When a polar Pca2_1 Hf0.5Zr0.5O2(001) slab between the Ti faces of two TiN(111) electrodes shorted together (8 cation planes thick, ordered alloy, rock-salt TiN strained to fit the film, single domain, polarization counted from cubic fluorite, with Al in place of all the outermost cations and 1/2 O removed for each outermost cation at its top interface, polarized away from the top interface) is calculated with LDA on r2SCAN+rVV10 geometries (remark: not checked against measurements; the film became distorted at an interface; the reference film became distorted at an interface), the change in electron barrier height at the top interface relative to the stoichiometric interface is 0.54 eV.
When the reaction 5 Mo(CO)6(g) + 9 SiH2Cl2(g) → Mo5Si3(s) + 6 SiHCl3(g) + 30 CO(g) + 6 H2(g) is calculated with optB88-vdW//rev-vdW-DF2 (remark: this method missed its lab check, putting depositions too far uphill), the electronic contribution to the reaction energy is 22.15 eV, the Gibbs reaction energy at 200 °C, all gases at 1 bar each is 2.14 eV, the Gibbs reaction energy at 300 °C, all gases at 1 bar each is -1.63 eV and the Gibbs reaction energy at 400 °C, all gases at 1 bar each is -5.37 eV.
We ran DFT-PBEsol on the perovskite polymorph of NaTaO3 ((110)-oriented film under 0% biaxial strain, space group P-1, pseudocubic axes with a ≤ b, single domain, 0 K, constant strain) (remark: the same calculation in r2SCAN+rVV10 missed its lab check; the soft mode is very sensitive to the pseudopotentials) and found that its avg. static dielectric constant κ is 169, its static out-of-plane permittivity is 170, its static k-value in the a direction is 169, its static κ along the b axis is 160 and its zero-frequency relative permittivity for E ∥ c is 179.
We ran TASK on r2SCAN geometries on InAs (F-43m) with 6.25% of the As atoms replaced by Sb (1.1×10²¹ cm⁻³) (periodic impurity array (q = 0), undoped r2SCAN+rVV10 latt. params., w/o SOC) (remark: not checked against measurements) and found that its theoretical host Eg without dopants is 0.654 eV and its theoretical E_LUMO − E_HOMO of the doped cell over the sampled k-points is 0.674 eV.